First-principles data

r2SCAN+rVV10 predicts that RuCp2 adsorbed on bare tetragonal SrTiO3(001), TiO2-ended (non-dissociative adsorption, θ = 0.83 nm⁻²) (remark: the real surface's reconstruction is left out) has a Bader charge on the adsorbate (net, positive for electron loss) of 0.02 e and a change in vacuum level on adsorption of -0.33 eV. r2SCAN+rVV10 gives the band of the Al-O stretch of O bonded to Al, Ga and In (mixed with the In-O stretch of O bonded to Al, Ga and In; one mode per cell) at the reacting site after the step O-AlMe(OiPr)* + H2O → O-Al(OH)(OiPr)* + CH4 (earlier: AlMe2(OiPr) monomer binds at O-H and loses Me as CH4) on amorphous InGaZnO4 surface with 6.9 OH groups per nm² (computational cell 1.2 nm² in area) (remark: one small patch, and a learned potential made the glass; the product may have lower forms) a mean length of the bonds involved in the stretch of 1.776 angstrom, a k_∥ (Cartesian, interatomic, along the bond) of 13.1 eV/Å² and a contribution of the assigned motion to the band of 46 %. r2SCAN predicts that an O atom (of a hydroxyl; neighbours Ga at 2.04 Å (which has 6 O), In at 2.32 Å (5 O), In at 2.39 Å (6 O); H at 0.971 Å; 0.97 Å from the defect) at interstitial H (charge +1; as a hydroxyl; nearest metals Ga at 2.4 Å, In at 2.6 Å, Ga at 2.9 Å, In at 2.9 Å and In at 3.1 Å) in amorphous oxide of In and Ga in the atomic ratio 2:1 (remark: such values missed their lab check; a learned potential made the glass) has a ¹⁷O C_Q of -6.42 MHz and an electric-field-gradient (EFG) asymmetry η of 0.58. PBEsol on r2SCAN geometries predicts that Mn interstitial in carbon-doped oxide (SiCOH) with CH3:Si = 2:3 (net charge +1, mean of the cells) (remark: not checked against measurements; the glass is a bond-switching model) has a migration barrier over 10 Å from the lowest-energy site of 0.73 eV. r2SCAN gives a Ga atom (bonded to 4 O; to 5 O without the defect; 3.47 Å from the defect) at interstitial H (charge -1; as a hydroxyl; nearest metals Ga at 2.4 Å, Ga at 2.6 Å, Zn at 2.7 Å, Ga at 2.8 Å and In at 3.0 Å) in a-InGaZnO (In:Ga:Zn = 1:4:1) (remark: not checked against measurements; a learned potential made the glass; it may ionize in a larger cell; metals trap two of the electrons, and in HSE06 such forms are almost never as stable as charge +1; without the cell's charged background, about 0.2 eV higher per unit of positive charge; with the core hole its sign may differ) an initial-state Ga 1s core-level binding energy shift relative to the Ga average in the defect-free film of 0.03 eV and an initial-state Ga 1s core-level binding energy shift relative to the same atom in the defect-free structure of 0.10 eV. CCSD(T)//ωB97X-D3(BJ) gives the gas-phase dissociative electron attachment e⁻ + MoCl3(NMe2) → MoCl3 + NMe2⁻ (remark: not checked against measurements) a thermodynamic energy threshold E_thr at 0 K of 2.47 eV. LAK on r2SCAN geometries gives an O atom (bonded to 1 In and 3 Zn; 3.40 Å from the defect) at interstitial H (charge -1; as a hydroxyl; nearest metals Zn at 2.4 Å, Zn at 2.5 Å, Zn at 2.5 Å, Zn at 2.5 Å and In at 3.1 Å) in amorphous oxide of In and Zn in the atomic ratio 1:2 (remark: such values missed their lab check; a learned potential made the glass; it may ionize in a larger cell; metals trap two of the electrons, and in HSE06 such forms are almost never as stable as charge +1; includes a lasting rearrangement of the glass) a ¹⁷O C_Q of 1.62 MHz. PBEsol ΔSCF on r2SCAN geometries predicts that an O atom (bonded to 3 Hf at 2.06 to 2.36 Å and 1 Ti at 2.26 Å; 3.9 Å from the defect's centre; 3.1 Å into the monoclinic HfO2(001) from the electrode's outer plane) at Cl on C's site (0.8 Å into the electrode from the electrode's outer plane) in a stack of Ti3AlC(001)/m-HfO2(001)/Ti3AlC(001) stack (remark: atoms' shifts narrowly missed their lab check; one small model of the interface; includes a wider rearrangement of the stack; the stack's own moments are left out) has a ΔE_B(O 1s) relative to the same atom in the defect-free system of 0.23 eV, an initial-state O 1s binding energy shift relative to the same atom in the defect-free structure of 0.32 eV and a core-hole screening contribution to the O 1s shift with respect to the same atom in the absence of the defect of -0.09 eV. DD-RSH-CAM gives the Fe_i defect in Si2ON2 [Cmc21] (remark: a lower state may be missing; less sure for a partly filled d or f shell; a charge may not be stable; the host's gap may be too wide; this method missed its lab check) a charge-state transition level (3−/2−) under the CBM of 0.07 eV. RPBE predicts that a 3-atom Mn cluster on TiN(111), with a full layer of F in the places of the next N (lowest form found, unreacted with the surface) (remark: the same calculation in r2SCAN+rVV10 missed its lab check; rests on an intact structure that is metastable against reacting with the surface; an idealized termination) has an E_b/n relative to isolated gas-phase atoms (positive = bound) of 0.79 eV. ωB97X-D3(BJ) gives the transition state of the gas-phase ligand exchange Ti(N(CH3)2)4 + SiH2I2 → Ti(N(CH3)2)3I + SiH2IN(CH3)2 (singlet path) an absolute value of the imaginary frequency of 59 cm^-1 and a total Hirshfeld charge of the reactant 1 fragment of 0.20 e. PBE0-D3(BJ)/SMD//B3LYP-D4 predicts that the aqueous cleavage of the Si-N bond of Si(OSi(OH)3)(OH)2-NHSiH3 (a cluster model of nitride with silica on it) by OH⁻ with N(CH3)4⁺ (3 extra explicit H2O, [preassociated etchant] = 1 M, associative mechanism) (remark: this method missed its lab check) has a G(reactant complex) − G(separated reactants) at 25 °C of -38.9 kJ mol⁻¹, a Gibbs free energy difference ΔG at 25 °C of transition state 1 (Si-O formation accompanied by H transfer) with respect to the sum of the isolated reactants of 11.1 kJ mol⁻¹, a free energy of intermediate 1 (adduct) at 25 °C with respect to the separated reactants of -5.3 kJ mol⁻¹, a TS2 free energy referenced to the free reactants (H-transfer step, T = 25 °C) of 12.3 kJ mol⁻¹, a ΔG of the second intermediate vs. separated reactants (adduct, 25 °C) of -4.4 kJ mol⁻¹ and a relative Gibbs energy of the post-reaction complex (25 °C, separated reactants as zero) of -63.6 kJ mol⁻¹. r2SCAN gives Co diffusing along the (11-21)[1-100] STGB of hcp Ru (remark: this method missed its lab check) a substitutional cobalt energy relative to the most stable cobalt state there of 0.00 eV and an energy of the Co–vacancy complex on Ru sites above the most stable Co configuration there of 1.81 eV. rev-vdW-DF2//r2SCAN+rVV10 predicts that the etch step *Al + *OH + HBr(g) → *Al-Br + H2O(g) (HBr turning OH into H2O) on α-Al2O3(0001) hydroxylated to 5.1 terminal OH and 5.1 bridging OH per nm² (simulation box with 1.37 nm² in-plane area) (remark: not checked against measurements; other bonds change too) has a reaction energy from separated reactants to separated products of -0.01 eV and a reaction energy ΔE_r (free reactants to adsorbed products, desorption excluded) of -0.94 eV. r2SCAN predicts that an La atom dissolved interstitially in amorphous Ni60Nb40 (initially placed in the largest voids and relaxed, averaged over sites) (remark: a learned potential made the glass) has a Bader charge of La at the transition state of the easiest hop of 0.94 e, a Bader volume of La at the saddle point of the lowest-barrier hop of 19.0 Å³, a μ(La) at the saddle point, lowest-barrier hop of 0 μB and a nearest-neighbor distance of La at the saddle point of the lowest-barrier hop of 2.47 angstrom. r2SCAN+rVV10 on rescaled rev-vdW-DF2 geometries gives subsurface interstitial C under the Si-terminated MnP-type RhSi(011) surface (with b < a < c, C loading of 1.3 atoms/nm², energetically preferred site down to 2.15 Å beneath the surface) (remark: the same calculation in rev-vdW-DF2 missed its lab check on pure metals) a C incorporation energy referenced to gaseous CH4 minus 2 H2 (negative means exothermic) of 4.18 eV and a ΔE vs. C(ads) of 1.20 eV. HSE06 predicts that P_C-B_C in 4H-SiC (4H polytype, charge +1, spin 1/2, on the quasi-cubic site of C and the quasi-cubic site of C, about C1 symmetry, nucleus: Si with 4 C at 1.88 to 1.90 Å, 4.76 Å from the atom with the most spin) (remark: the isotropic part lacks core polarization) has a smallest-magnitude principal value of the ²⁹Si hyperfine tensor of -2.66 MHz, a ²⁹Si A-tensor principal component of second-largest magnitude of -3.14 MHz and a largest-magnitude principal component of A(²⁹Si) of -12.2 MHz. r2SCAN gives a freestanding 1.79-nm-thick (001)-oriented thin film of PtSi [Pnma] (24-atomic-layer slab, both surfaces Si-terminated, unrelaxed spacing of 0.66 Å to the subsurface Pt layer, T = 300 K, transport along [010]) (remark: not checked against measurements) a ballistic Landauer conductance per width of 10.2 G₀/nm, a Sharvin conductance per unit cross section G_Sh/A of 0.444 ×10¹⁵ S/m², a (G_bal/A)/(G_bal/A)_bulk of 1.03 and a σ/σ_bulk (same constant τ) of 0.916. r2SCAN predicts that an O atom (bonded to 3 In and 1 Ga; 3.47 Å from the defect) at an O vacancy holding two H (charge +2; as one H on metal and a hydroxyl; the missing O was bonded to 4 In; nearest metals In at 2.2 Å, In at 2.2 Å, In at 2.2 Å, In at 2.7 Å and In at 3.8 Å) in amorphous In-Ga oxide (In:Ga = 3:1) (remark: such values missed their lab check; a learned potential made the glass) has a ¹⁷O C_Q of -1.77 MHz and an electric-field-gradient (EFG) asymmetry η of 0.89. HSE06 gives Ar_i migration in cubic GaAs (path: the lowest for long-range travel, charge 0) an activation energy for migration of 1.03 eV. r2SCAN+rVV10 gives the etch step (*Ge)(*Si)(*SiH)GeF + HF(g) + H2O(g) → (*Ge)(*SiH)GeF2 + *SiH + H2O(g) (HF breaking the Ge-Si back bond, with H2O as the proton's relay) on (2×1) Si0.5Ge0.5(100) with one hydrogen atom chemisorbed on each atom of the surface dimers (Ge centre, starting bond lengths Ge–F 1.77 Å, Ge–Si 2.40 Å, Ge–Si 2.47 Å, Ge–Ge 2.44 Å, 2.40 Å bond cleaved, surface area per cell 1.22 nm²) (remark: its k-points omit Γ, so the gap may be too wide; one random arrangement of the alloy) an energy of the highest occupied state of the initial slab, referenced to vacuum of -5.37 eV, a pre-reaction lowest unoccupied energy level of the slab with respect to vacuum of -3.73 eV and a top of the slab's occupied states relative to vacuum at the end of the step, with any evolved gas removed of -5.64 eV. HSE06//r2SCAN+rVV10 predicts that the reaction 1/2 O2(g) → O(surface) on 1.5 O per nm² adsorbed on fully H-capped Ge(110) (one H on every topmost Ge) (periodic surface cell, 1.36 nm² in area) (remark: r2SCAN+rVV10 missed its lab check on metals) has a mean energy change of the reaction on going from zero to this coverage of -2.55 eV and an avg. reaction energy, initial coverage 0.7 nm⁻², final coverage as stated of -2.64 eV. RPBE on rescaled r2SCAN geometries predicts that a free-standing 0.61 nm diameter [2-1-10] nanowire of Ti [P63/mmc] (5 atoms per repeat, 300 K, current along the wire) (remark: not checked against measurements; partly reconstructed from the ideal cut) has a ballistic conductance at E − E_F = -0.2 eV of 3.57 G₀, a ballistic conductance at E − E_F = -0.1 eV of 3.23 G₀, a ballistic conductance at E − E_F = +0.1 eV of 3.50 G₀ and a ballistic conductance at E − E_F = +0.2 eV of 3.46 G₀. HSE06 on r2SCAN geometries gives a Zn atom (bonded to 3 O and 1 H; to 4 O without the defect; 1.72 Å from the defect) at an O vacancy holding one H (charge -1; as H on metal; the missing O was bonded to 2 Ga and 1 Zn; nearest metals Ga at 1.4 Å, Ga at 1.6 Å, Zn at 1.7 Å, Zn at 3.2 Å and Zn at 3.3 Å) in amorphous oxide of Ga and Zn in the atomic ratio 1:5 (remark: such values missed their lab check; a learned potential made the glass; it may ionize in a larger cell; metals trap two of the electrons, and in HSE06 such forms are almost never as stable as charge +1) a nuclear quadrupole coupling constant C_Q of ⁶⁷Zn of 21.9 MHz.